Calculated properties

According to optB88-vdW, ordered CuIn$_{0.5}$Al$_{0.5}$Te$_2$ (I-4) has a volume of 29.9 Å³/atom.